DFT results

Crystal; Symmetry; Case; Functional; Remark; Result
CoPtNiAl3; P4/mmm; Li substituting for Ni, 1 in 8; MS1; -; near-Fermi-level density of states (DOS, window half-width ≈ 0.4 eV) 0.392 states/eV per atom
IrPTe; P21/c; (001) surface, 9.1 Å film; N12-SX; -; calculated smallest valence-to-conduction band gap at the same k-point 0.474 eV
tetragonal intermetallic UFeGa5; P4/mmm, tetragonal; neutral V_{Ga} (12-fold site), 28-atom supercell, elemental reference states; MACE-MPA-0 (machine-learned potential); -; formation energy E_f 1.84 eV
orthorhombic intermetallic La4Pt3Zn; Pmm2, orthorhombic; -; PBEsol; -; near-Fermi-level density of states (DOS, window half-width ≈ 0.4 eV) 0.808 states/eV per atom
monoclinic magnesium cadmium mercury telluride (MgCdHgTe3); Cm, monoclinic; (010) face, 6.9 Å thick layer; r2SCAN; -; IP 5.52 eV
Au8Ag3; C2/m; (100) surface, 13.2 Å film; r2SCAN; -; work function φ 4.84 eV
rhombohedral Ga5N2P2Sb; R3m, rhombohedral; (11-20) face, 5.5 Å thick layer; r2SCAN; -; "⟨dNN⟩ 2.112 angstrom; film thickness t from the outermost nuclear positions 4.911 angstrom; smallest interatomic separation 1.865 angstrom"
hexagonal intermetallic GaAl5; P-6m2, hexagonal; -; optB88-vdW; doubtful; near-Fermi-level density of states (DOS, window half-width ≈ 0.2 eV) 0.374 states/eV per atom
monoclinic La3PSe2; C2/m, monoclinic; (010) face, 19.1 Å thick layer; r2SCAN+SOC; -; work function φ 2.43 eV
monoclinic Sr6Au9Ag3Al10Cd2; P2, monoclinic; two solute atoms near each other; r2SCAN; -; near-Fermi-level density of states (DOS, window half-width ≈ 0.4 eV) 0.446 states/eV per atom
orthorhombic gallium aluminum nitride (Ga3Al2N5); Imm2, orthorhombic; Pb_{Ga} (site 1 of 2), on 1 of 15 sublattice sites; LDA; -; "total spin magnetic moment of the cell 0.926 Bohr magnetons; largest on-site spin moment 0.189 Bohr magnetons"
hexagonal cadmium oxide (CdO); P6_3/mmc, hexagonal; (0001) face, 11.8 Å thick layer; LDA; -; electron affinity (EA) 5.39 eV